Simulation summary

[GGA-PBEsol] PdNi7Si8 (Cm, #8): formation energy from the elements = -0.58 eV per atom